Relaxed structures from a DFT study of these cases:
- F on N's site with added H near the interface of SiO2 on the polar faces of GaN
- F on N's site near the interface of SiO2 on the polar faces of GaN

They can include metastable forms and reference structures, such as a clean host or a free molecule. Learned potentials proposed many of the starting structures, and made any amorphous part.

A periodic cell (FGa79H7N74O73Si33, charge +1), relaxed in r2SCAN:
267
Lattice="11.4786 0 0 -0.4415 11.4701 0 0.483 -0.349 25.1699" pbc="T T T"
N 2.294 8.851 0.429
N 8.45 7.2 0.507
N 4.589 11.111 0.594
N 9.372 4.18 0.698
N 6.237 4.88 0.741
N 3.208 5.735 0.698
N 0.11 6.482 0.701
N 5.403 8.016 0.669
N 1.878 0.46 0.842
N 1.001 3.466 0.836
N 10.7 9.564 0.822
N 7.715 10.355 0.841
N 10.309 1.184 0.898
N 7.191 1.917 0.88
N 4.092 2.719 0.949
Ga 8.004 5.43 1.248
Ga 1.87 7.065 1.246
Ga 10.247 7.736 1.233
Ga 4.064 9.348 1.204
Ga 3.709 0.877 1.332
Ga 11.119 4.741 1.336
Ga 4.98 6.21 1.339
Ga 7.187 8.551 1.307
Ga 1.02 10.089 1.307
Ga 6.75 0.108 1.377
Ga 8.968 2.422 1.415
Ga 2.753 3.998 1.418
Ga 0.556 1.702 1.49
Ga 5.866 3.17 1.488
Ga 9.446 10.889 1.489
N 1.887 7.048 3.239
N 10.247 7.778 3.234
N 4.087 9.315 3.215
N 6.747 0.115 3.346
N 3.669 0.881 3.321
N 11.149 4.724 3.302
N 8.046 5.489 3.261
N 4.96 6.266 3.283
N 7.179 8.537 3.271
N 1.015 10.068 3.275
N 0.573 1.675 3.415
N 8.942 2.425 3.376
N 5.852 3.164 3.405
N 2.759 3.975 3.356
N 9.409 10.843 3.418
Ga 9.387 4.219 3.909
Ga 6.262 4.978 3.894
Ga 3.198 5.77 3.929
Ga 0.114 6.524 3.887
Ga 8.504 7.274 3.894
Ga 5.405 8.047 3.909
Ga 2.343 8.815 3.919
Ga 10.739 9.543 3.936
Ga 1.903 0.373 3.953
Ga 10.281 1.165 4.02
Ga 7.182 1.895 3.999
Ga 4.068 2.667 3.981
Ga 0.996 3.469 3.982
Ga 7.629 10.312 3.97
Ga 4.537 11.075 3.951
N 6.236 4.974 5.839
N 1.887 0.378 5.913
N 7.172 1.913 5.949
N 4.061 2.677 5.938
N 0.991 3.457 5.919
N 9.384 4.228 5.886
N 3.214 5.757 5.886
N 0.122 6.524 5.87
N 8.508 7.269 5.899
N 5.432 8.037 5.898
N 2.354 8.826 5.891
N 10.746 9.56 5.894
N 7.635 10.305 5.939
N 4.548 11.082 5.925
N 10.277 1.164 5.977
Ga 8.01 5.472 6.263
Ga 3.645 0.877 6.547
Ga 8.934 2.451 6.543
Ga 5.834 3.195 6.538
Ga 2.745 3.985 6.543
Ga 11.159 4.736 6.514
Ga 4.967 6.263 6.545
Ga 1.902 7.04 6.495
Ga 10.284 7.799 6.534
Ga 9.415 10.817 6.549
Ga 6.756 0.119 6.569
Ga 0.592 1.669 6.562
Ga 7.19 8.53 6.582
Ga 4.118 9.303 6.571
Ga 1.018 10.079 6.568
F 7.57 5.078 8.133
N 1.932 7.054 8.428
N 6.783 0.126 8.534
N 3.64 0.865 8.504
N 0.61 1.667 8.527
N 8.924 2.501 8.483
N 5.786 3.154 8.498
N 2.73 4 8.493
N 11.195 4.72 8.46
N 4.973 6.263 8.527
N 10.339 7.876 8.483
N 9.44 10.823 8.507
N 7.245 8.497 8.564
N 4.162 9.295 8.553
N 1.05 10.102 8.551
Ga 10.271 1.182 9.03
Ga 0.168 6.542 9.013
Ga 7.167 1.943 9.147
Ga 4.007 2.668 9.072
Ga 2.358 8.799 9.145
Ga 4.559 11.117 9.136
Ga 1.912 0.393 9.239
Ga 1.004 3.449 9.194
Ga 9.512 4.189 9.211
Ga 3.178 5.776 9.174
Ga 5.485 8.005 9.232
Ga 10.795 9.594 9.224
Ga 7.688 10.336 9.19
Ga 5.988 4.865 9.309
H 9.014 5.855 9.252
Ga 8.662 7.43 9.333
N 10.237 1.189 10.907
N 0.224 6.526 10.88
N 3.994 2.756 10.958
N 7.132 1.956 11.095
N 9.373 4.19 11.12
N 3.237 5.764 11.097
N 2.384 8.8 11.095
N 7.748 10.368 11.139
N 4.544 11.149 11.123
N 0.909 3.432 11.22
N 6.226 4.95 11.245
N 5.498 8.049 11.247
N 1.936 0.413 11.296
N 8.533 7.327 11.281
N 10.811 9.5 11.267
Ga 4.135 9.34 11.5
Ga 11.132 4.851 11.649
Ga 6.806 0.158 11.725
Ga 0.438 1.573 11.73
Ga 8.923 2.401 11.706
Ga 9.549 10.912 11.705
Ga 3.752 1.044 11.764
Ga 5.724 3.094 11.768
Ga 2.728 3.999 11.806
Ga 8.038 5.472 11.772
Ga 1.907 7.004 11.791
Ga 10.39 7.611 11.752
Ga 1.113 10.043 11.934
Ga 4.911 6.279 11.98
Ga 7.265 8.642 11.954
O 10.647 6.045 13.087
O 10.971 0.344 13.201
O 4.884 2.048 13.224
H 2.749 3.963 13.329
H 1.693 6.927 13.299
O 6.661 -0.137 13.468
O 8.933 1.984 13.463
O 8.181 5.313 13.556
O 7.374 8.95 13.739
O 1.478 9.773 13.674
O 4.819 6.35 13.795
Si 9.835 0.933 14.285
Si 9.597 5.583 14.263
Si 7.072 10.382 14.447
Si 4.957 2.444 14.833
O 8.517 11.119 14.768
O 6.066 3.648 14.873
O 3.206 8.096 14.87
O 10.12 4.244 14.969
Si 2.405 9.502 14.952
O 3.552 10.665 14.966
Si 3.949 6.681 15.125
O 3.503 2.939 15.328
O 2.819 5.511 15.329
O 9.624 6.841 15.278
O 10.6 1.688 15.487
O 0.975 3.537 15.678
O 5.422 1.223 15.767
O 6.103 10.278 15.75
Si 2.489 4.047 15.94
Si 10.894 3.22 15.952
O 7.383 5.844 16.03
Si 4.728 11.103 16.004
Si 6.784 4.321 16.171
O 1.557 9.542 16.312
Si 8.523 6.956 16.449
O 4.801 6.802 16.534
O 7.904 3.295 16.712
O 8.193 8.534 16.663
O 10.518 9.867 16.854
O 5.62 4.454 17.297
O 10.351 3.368 17.485
O 2.623 4.12 17.523
Si 0.508 9.584 17.516
Si 9.039 9.656 17.495
O 4.207 10.815 17.502
O 8.138 10.987 17.682
Si 5.275 5.948 17.857
O 9.125 6.476 17.871
Si 8.819 3.21 18.059
O 0.528 8.159 18.306
O 0.925 10.788 18.536
O 6.609 6.443 18.682
O 8.578 1.826 18.838
Si 2.754 4.874 18.929
O 4.064 5.837 18.912
Si 4.883 -0.177 19.034
Si 8.022 0.319 18.994
O 9.39 9.197 19.015
O 6.43 0.266 19.131
O 8.351 4.372 19.097
Si 8.139 5.981 19.066
O 1.463 5.802 19.22
O 4.006 1.163 19.3
Si 0.995 7.302 19.604
O 2.928 3.666 19.966
O 4.041 10.043 20.012
Si 1.204 -0.131 20.061
O 1.642 1.415 20.268
Si 3.126 2.105 20.294
O 2.266 8.057 20.254
O 8.157 11.081 20.342
Si 9.441 10.106 20.366
O 8.599 6.632 20.462
O 10.707 11.101 20.49
O 11.235 7.137 20.657
Si 2.878 9.386 20.945
O 1.702 10.491 21.063
Si 9.774 7.369 21.299
O 9.483 8.955 21.486
O 3.937 2.191 21.688
O 5.364 0.038 22.308
O 3.249 8.946 22.475
Si 4.83 1.464 22.798
O 9.669 6.747 22.823
O 5.738 8.951 23.382
O 4.919 4.465 23.491
O 11.062 4.571 23.538
O 2.321 5.032 23.539
O 1.122 7.637 23.493
O 6.04 2.228 23.577
O 9.766 2.213 23.62
O 8.362 4.41 23.631
O 6.971 6.55 23.643
O 1.121 1.189 23.724
O 7.789 -0.255 23.798
O 4.272 6.905 23.785
O 8.316 8.624 23.834
Si 2.281 8.698 23.768
O 9.915 10.638 23.822
Ga 5.602 10.69 23.754
O 3.707 0.991 23.945
Ga 6.6 3.997 23.947
Ga 0.757 5.89 23.9
Si 8.526 7.037 23.93
O 1.61 10.186 23.875
Si 9.787 3.754 24.037
Ga 10.856 0.881 24.086
Si 3.77 5.376 24.066
Si 5.733 7.552 24.064
Si 2.304 0.264 24.247
Si 8.445 10.16 24.235
H 7.65 1.525 25.023
H 1.495 3.056 24.982
H 11.128 9.343 24.975
H 4.649 2.392 25.103

A periodic cell (FGa79H7N74O73Si33, charge +3), relaxed in r2SCAN:
267
Lattice="11.4786 0 0 -0.4415 11.4701 0 0.483 -0.349 25.1699" pbc="T T T"
N 2.3 8.856 0.436
N 8.456 7.203 0.515
N 4.593 11.118 0.597
N 9.38 4.187 0.72
N 3.218 5.744 0.715
N 0.119 6.489 0.709
N 5.406 8.019 0.678
N 1.887 0.466 0.847
N 1.013 3.473 0.846
N 6.244 4.89 0.761
N 10.708 9.569 0.822
N 7.721 10.36 0.846
N 10.316 1.188 0.906
N 7.193 1.928 0.894
N 4.104 2.73 0.963
Ga 8.01 5.436 1.243
Ga 1.879 7.074 1.242
Ga 10.255 7.742 1.217
Ga 4.068 9.356 1.193
Ga 3.717 0.887 1.321
Ga 11.131 4.747 1.331
Ga 4.989 6.217 1.349
Ga 7.19 8.559 1.293
Ga 1.027 10.097 1.298
Ga 6.753 0.114 1.361
Ga 8.975 2.423 1.409
Ga 2.763 4.007 1.422
Ga 0.565 1.707 1.481
Ga 5.873 3.184 1.502
Ga 9.454 10.891 1.48
N 1.894 7.054 3.25
N 10.256 7.786 3.233
N 4.088 9.324 3.22
N 6.747 0.126 3.344
N 3.675 0.897 3.328
N 11.159 4.73 3.314
N 8.057 5.5 3.297
N 4.973 6.271 3.311
N 7.177 8.55 3.272
N 1.018 10.076 3.279
N 0.582 1.682 3.417
N 8.947 2.427 3.387
N 5.861 3.188 3.434
N 2.771 3.985 3.371
N 9.414 10.843 3.421
Ga 1.912 0.38 3.942
Ga 9.401 4.217 3.888
Ga 6.275 4.993 3.913
Ga 3.205 5.78 3.932
Ga 0.12 6.534 3.872
Ga 8.51 7.303 3.864
Ga 5.404 8.062 3.902
Ga 2.345 8.825 3.91
Ga 10.746 9.547 3.927
Ga 4.537 11.085 3.938
Ga 10.294 1.164 3.999
Ga 7.182 1.9 3.987
Ga 4.077 2.678 3.984
Ga 1.009 3.472 3.972
Ga 7.628 10.326 3.951
N 1.893 0.383 5.917
N 7.164 1.922 5.948
N 1.007 3.46 5.922
N 9.396 4.222 5.912
N 6.286 5.003 5.932
N 3.229 5.769 5.905
N 0.119 6.531 5.877
N 8.505 7.306 5.897
N 5.42 8.052 5.907
N 2.345 8.835 5.893
N 10.743 9.552 5.905
N 7.626 10.324 5.935
N 4.54 11.094 5.925
N 10.288 1.156 5.968
N 4.085 2.698 5.962
Ga 8.066 5.509 6.176
Ga 3.646 0.893 6.54
Ga 0.597 1.671 6.545
Ga 8.933 2.419 6.497
Ga 5.856 3.213 6.549
Ga 2.757 3.994 6.537
Ga 11.182 4.741 6.485
Ga 1.902 7.051 6.483
Ga 10.274 7.796 6.523
Ga 9.411 10.813 6.524
Ga 6.742 0.132 6.553
Ga 4.974 6.287 6.562
Ga 7.168 8.559 6.558
Ga 4.101 9.321 6.557
Ga 1.012 10.086 6.557
N 8.906 2.419 8.443
N 11.177 4.723 8.447
N 1.905 7.061 8.427
N 6.748 0.157 8.531
N 3.636 0.903 8.509
N 0.603 1.669 8.522
N 5.858 3.254 8.532
N 2.733 4.014 8.498
N 10.227 7.782 8.512
N 9.424 10.788 8.494
N 4.99 6.285 8.562
N 7.173 8.55 8.559
N 4.116 9.322 8.55
N 1.002 10.093 8.555
F 8.067 5.494 8.784
Ga 10.286 1.126 9.011
Ga 0.151 6.531 9.008
Ga 4.035 2.705 9.076
Ga 9.577 4.024 9.105
Ga 2.324 8.809 9.142
Ga 4.532 11.136 9.132
Ga 1.903 0.394 9.231
Ga 7.153 1.949 9.161
Ga 1.021 3.438 9.188
Ga 3.16 5.79 9.164
Ga 5.422 8.055 9.233
Ga 10.753 9.553 9.223
Ga 7.655 10.383 9.162
Ga 8.534 7.49 9.322
Ga 6.004 4.931 9.397
N 10.243 1.16 10.891
N 0.181 6.533 10.87
N 4.007 2.774 10.964
N 9.525 4.053 11.013
N 7.123 1.995 11.114
N 3.148 5.78 11.09
N 2.347 8.811 11.092
N 7.725 10.425 11.111
N 4.523 11.175 11.12
N 0.924 3.415 11.221
H 8.78 4.696 11.227
N 1.925 0.408 11.291
N 6.115 4.997 11.346
N 8.448 7.333 11.264
N 5.439 8.082 11.259
N 10.769 9.467 11.274
Ga 4.078 9.387 11.524
Ga 11.198 4.848 11.65
Ga 6.768 0.195 11.736
Ga 0.434 1.556 11.738
Ga 8.927 2.32 11.718
Ga 9.54 10.9 11.711
Ga 3.731 1.058 11.767
Ga 5.705 3.1 11.839
Ga 2.726 3.992 11.813
Ga 1.841 7.039 11.794
Ga 10.344 7.591 11.758
Ga 7.181 8.773 11.921
Ga 1.081 10.046 11.949
Ga 4.727 6.345 12.005
Ga 7.527 5.926 12.168
O 10.6 6.017 13.048
O 10.978 0.327 13.189
O 4.886 2.018 13.233
H 2.788 3.976 13.333
H 1.635 6.932 13.301
O 8.947 1.96 13.473
O 6.212 11.249 13.452
O 8.229 5.134 13.553
O 7.402 8.902 13.712
O 1.488 9.767 13.671
O 4.874 6.374 13.81
Si 9.85 0.9 14.297
Si 9.636 5.522 14.28
Si 7.081 10.332 14.455
O 8.525 11.079 14.739
O 3.196 8.067 14.846
Si 4.972 2.41 14.855
O 6.073 3.624 14.869
O 10.184 4.193 14.947
Si 2.409 9.486 14.959
O 3.57 10.633 14.961
Si 3.957 6.672 15.148
O 9.603 6.807 15.239
O 3.519 2.902 15.338
O 2.854 5.472 15.285
O 10.622 1.647 15.492
O 1.009 3.495 15.688
O 6.109 10.224 15.745
O 5.46 1.181 15.758
Si 2.518 4.025 15.949
Si 10.934 3.173 15.971
O 7.376 5.834 15.981
Si 4.739 11.066 16.015
Si 6.788 4.306 16.176
O 1.562 9.52 16.311
Si 8.517 6.935 16.439
O 4.8 6.792 16.55
O 8.211 8.515 16.636
O 7.929 3.3 16.699
O 10.527 9.848 16.849
O 5.625 4.445 17.293
O 10.369 3.345 17.483
O 2.657 4.144 17.52
Si 0.515 9.572 17.524
Si 9.05 9.635 17.494
O 4.209 10.794 17.505
O 8.14 10.961 17.666
O 9.133 6.437 17.842
Si 5.284 5.934 17.876
Si 8.833 3.191 18.06
O 0.537 8.15 18.314
O 0.934 10.783 18.53
O 6.634 6.428 18.665
O 8.588 1.802 18.814
Si 2.766 4.871 18.946
O 4.085 5.825 18.939
Si 4.888 -0.187 19.041
Si 8.026 0.297 18.982
O 9.39 9.171 19.011
O 6.436 0.255 19.112
O 8.367 4.351 19.096
Si 8.161 5.96 19.063
O 1.473 5.795 19.219
O 4.011 1.152 19.305
Si 1.009 7.294 19.613
O 2.923 3.65 19.962
O 4.053 10.034 20.018
Si 1.208 -0.145 20.061
O 1.648 1.398 20.277
Si 3.129 2.091 20.3
O 2.287 8.041 20.257
O 8.158 11.061 20.329
O 8.625 6.617 20.449
Si 9.443 10.088 20.36
O 10.708 11.083 20.478
O 11.254 7.132 20.67
Si 2.887 9.376 20.946
O 1.702 10.47 21.06
Si 9.788 7.36 21.301
O 9.482 8.942 21.486
O 3.942 2.196 21.694
O 5.369 0.049 22.306
O 3.258 8.946 22.48
Si 4.838 1.474 22.802
O 9.675 6.739 22.825
O 5.747 8.954 23.392
O 4.925 4.465 23.511
O 1.122 7.644 23.505
O 6.05 2.232 23.589
O 9.757 2.214 23.65
O 11.075 4.567 23.561
O 2.327 5.029 23.56
O 1.128 1.2 23.738
O 8.372 4.429 23.663
O 6.973 6.549 23.651
Ga 5.611 10.695 23.741
O 7.795 -0.249 23.812
O 4.273 6.909 23.796
O 8.325 8.62 23.847
Si 2.286 8.703 23.766
O 9.924 10.639 23.831
Ga 6.608 4 23.948
Ga 0.765 5.895 23.896
Si 8.531 7.031 23.928
O 1.618 10.192 23.883
O 3.719 0.999 23.957
Ga 10.863 0.883 24.081
Si 9.795 3.759 24.051
Si 3.776 5.38 24.076
Si 5.737 7.553 24.066
Si 2.314 0.272 24.247
Si 8.452 10.16 24.234
H 7.645 1.547 25.036
H 1.51 3.069 24.99
H 11.135 9.351 24.975
H 4.669 2.409 25.116

A periodic cell (FGa79H7N74O73Si33, charge +3), relaxed in r2SCAN:
267
Lattice="11.4786 0 0 -0.4415 11.4701 0 0.483 -0.349 25.1699" pbc="T T T"
N 2.295 8.842 0.426
N 8.453 7.188 0.506
N 4.59 11.105 0.589
N 9.379 4.169 0.705
N 6.24 4.87 0.746
N 3.212 5.726 0.698
N 0.116 6.473 0.693
N 5.401 8.004 0.669
N 1.883 0.452 0.844
N 1.008 3.457 0.837
N 10.704 9.557 0.815
N 7.718 10.347 0.846
N 10.313 1.174 0.9
N 7.19 1.914 0.892
N 4.102 2.714 0.959
Ga 8.007 5.417 1.224
Ga 1.875 7.059 1.227
Ga 10.255 7.728 1.201
Ga 4.062 9.344 1.177
Ga 3.713 0.871 1.314
Ga 11.127 4.733 1.318
Ga 4.983 6.196 1.327
Ga 7.187 8.543 1.28
Ga 1.024 10.083 1.29
Ga 6.748 0.1 1.355
Ga 8.973 2.41 1.402
Ga 2.758 3.99 1.408
Ga 0.56 1.693 1.479
Ga 5.871 3.169 1.498
Ga 9.451 10.879 1.474
N 1.892 7.041 3.237
N 10.261 7.774 3.219
N 4.079 9.315 3.204
N 6.745 0.111 3.343
N 3.674 0.879 3.325
N 11.154 4.717 3.302
N 8.054 5.476 3.268
N 4.966 6.243 3.288
N 7.173 8.528 3.265
N 1.015 10.064 3.273
N 0.578 1.668 3.417
N 8.945 2.412 3.382
N 5.859 3.17 3.433
N 2.763 3.966 3.359
N 9.411 10.832 3.419
Ga 8.518 7.269 3.829
Ga 1.91 0.366 3.938
Ga 9.397 4.204 3.882
Ga 6.278 4.979 3.901
Ga 3.197 5.761 3.916
Ga 0.121 6.518 3.862
Ga 5.383 8.038 3.859
Ga 2.34 8.811 3.902
Ga 10.744 9.537 3.918
Ga 7.628 10.309 3.934
Ga 4.536 11.069 3.934
Ga 10.289 1.154 4
Ga 7.183 1.884 3.986
Ga 4.07 2.663 3.975
Ga 1.001 3.462 3.967
N 8.528 7.265 5.849
N 1.897 0.373 5.916
N 0.994 3.454 5.918
N 9.394 4.208 5.898
N 6.286 4.987 5.917
N 3.214 5.748 5.886
N 0.121 6.518 5.868
N 5.386 8.018 5.854
N 2.343 8.824 5.889
N 10.742 9.554 5.901
N 7.626 10.286 5.94
N 4.551 11.077 5.931
N 10.282 1.147 5.977
N 7.171 1.9 5.954
N 4.074 2.682 5.953
Ga 8.065 5.484 6.205
Ga 7.154 8.479 6.404
Ga 6.756 0.108 6.55
Ga 3.652 0.877 6.541
Ga 0.602 1.664 6.536
Ga 8.936 2.424 6.512
Ga 5.846 3.195 6.525
Ga 2.745 3.981 6.534
Ga 11.167 4.732 6.495
Ga 4.955 6.256 6.538
Ga 1.902 7.037 6.48
Ga 10.285 7.792 6.5
Ga 4.101 9.302 6.55
Ga 9.406 10.804 6.521
Ga 1.015 10.078 6.559
N 1.91 7.057 8.424
N 7.089 8.317 8.419
N 3.659 0.88 8.511
N 0.641 1.685 8.515
N 8.911 2.458 8.465
N 5.832 3.239 8.499
N 2.716 4.003 8.493
N 11.145 4.731 8.459
N 4.946 6.236 8.53
N 10.252 7.82 8.48
N 4.137 9.307 8.548
H 7.057 9.331 8.49
N 9.47 10.834 8.505
N 6.777 0.157 8.552
F 8.074 5.564 8.62
N 1.018 10.097 8.559
Ga 10.346 1.211 9.021
Ga 0.154 6.538 9.01
Ga 4.012 2.691 9.076
Ga 1.921 0.394 9.245
Ga 7.138 2.006 9.166
Ga 1.001 3.463 9.199
Ga 9.529 4.088 9.191
Ga 3.139 5.767 9.183
Ga 2.333 8.803 9.15
Ga 4.545 11.116 9.165
Ga 8.583 7.497 9.29
Ga 5.347 7.964 9.254
Ga 10.781 9.565 9.251
Ga 5.953 4.9 9.386
Ga 7.831 10.831 9.404
N 10.222 1.19 10.901
N 0.21 6.539 10.868
N 3.986 2.77 10.96
N 7.113 1.978 11.11
N 9.344 4.227 11.062
N 3.214 5.776 11.106
N 2.371 8.806 11.099
N 4.529 11.162 11.144
N 0.884 3.446 11.221
N 8.496 7.301 11.178
N 5.468 8.06 11.243
N 7.752 10.42 11.218
N 1.921 0.421 11.295
N 6.185 4.961 11.289
N 10.786 9.494 11.287
Ga 4.109 9.36 11.547
Ga 11.114 4.871 11.643
Ga 0.431 1.588 11.749
Ga 8.914 2.421 11.703
Ga 10.364 7.602 11.746
Ga 6.754 0.207 11.805
Ga 3.73 1.062 11.787
Ga 5.695 3.108 11.82
Ga 2.711 4.009 11.818
Ga 7.999 5.466 11.769
Ga 1.883 7.015 11.806
Ga 9.581 10.929 11.797
Ga 7.233 8.634 11.936
Ga 1.109 10.048 11.949
Ga 4.872 6.29 12.024
O 10.59 6.082 13.052
O 10.989 0.395 13.216
O 4.872 2.034 13.231
H 2.742 3.946 13.337
H 1.645 6.93 13.307
O 8.914 1.985 13.447
O 6.62 -0.178 13.511
O 8.164 5.32 13.538
O 7.397 8.935 13.707
O 1.483 9.8 13.678
O 4.82 6.377 13.819
Si 9.821 0.958 14.302
Si 9.573 5.597 14.266
Si 7.077 10.35 14.465
O 8.526 11.108 14.717
Si 4.95 2.435 14.858
O 6.053 3.645 14.862
O 10.135 4.25 14.916
O 3.165 8.086 14.86
Si 2.402 9.512 14.969
O 3.577 10.645 14.96
Si 3.927 6.687 15.151
O 3.491 2.924 15.331
O 2.819 5.494 15.314
O 9.61 6.849 15.274
O 10.567 1.712 15.501
O 0.97 3.537 15.672
O 5.438 1.207 15.764
O 6.117 10.248 15.767
Si 10.886 3.248 15.953
Si 2.483 4.041 15.953
O 7.374 5.856 16.005
Si 4.739 11.087 16.017
Si 6.769 4.335 16.166
O 1.554 9.573 16.318
Si 8.509 6.966 16.454
O 4.776 6.821 16.55
O 7.895 3.312 16.697
O 8.194 8.547 16.652
O 10.516 9.872 16.849
O 5.6 4.471 17.28
O 10.333 3.418 17.471
O 2.617 4.126 17.53
Si 0.502 9.594 17.526
Si 9.042 9.662 17.502
O 4.206 10.814 17.507
O 8.139 10.994 17.672
Si 5.258 5.957 17.869
O 9.11 6.479 17.869
Si 8.804 3.227 18.054
O 0.53 8.16 18.295
O 0.91 10.793 18.551
O 6.598 6.454 18.674
O 8.583 1.834 18.815
Si 2.742 4.875 18.944
O 4.054 5.836 18.925
Si 4.884 -0.171 19.042
Si 8.022 0.329 18.985
O 9.394 9.205 19.019
O 6.431 0.278 19.118
O 8.325 4.378 19.094
Si 8.125 5.988 19.069
O 1.45 5.804 19.223
O 4.002 1.164 19.311
Si 0.99 7.308 19.6
O 2.917 3.665 19.974
O 4.048 10.043 20.013
Si 1.199 -0.13 20.079
O 2.264 8.06 20.249
O 1.637 1.415 20.286
Si 3.12 2.105 20.304
O 8.156 11.095 20.334
Si 9.434 10.114 20.373
O 8.59 6.636 20.462
O 10.706 11.096 20.52
O 11.228 7.157 20.653
Si 2.881 9.387 20.938
O 1.709 10.493 21.072
Si 9.766 7.378 21.294
O 9.454 8.958 21.493
O 3.933 2.198 21.701
O 5.366 0.044 22.296
O 3.254 8.943 22.472
Si 4.831 1.466 22.798
O 9.674 6.743 22.818
O 5.739 8.944 23.386
O 4.925 4.457 23.494
O 11.069 4.554 23.545
O 2.322 5.015 23.542
O 1.12 7.63 23.493
O 6.042 2.218 23.593
O 9.752 2.198 23.637
O 6.969 6.536 23.641
O 1.124 1.188 23.734
O 8.369 4.417 23.651
Ga 5.606 10.686 23.728
O 7.791 -0.26 23.811
O 4.268 6.897 23.785
Si 2.28 8.691 23.754
O 9.919 10.624 23.833
Ga 6.605 3.985 23.936
Ga 0.76 5.881 23.878
Si 8.526 7.019 23.919
O 8.309 8.608 23.853
O 1.607 10.177 23.883
O 3.716 0.98 23.954
Si 9.791 3.743 24.036
Ga 10.859 0.87 24.072
Si 3.772 5.366 24.058
Si 5.731 7.541 24.054
Si 2.309 0.257 24.242
Si 8.447 10.148 24.232
H 7.639 1.533 25.033
H 1.502 3.046 24.982
H 11.132 9.344 24.969
H 4.675 2.39 25.112
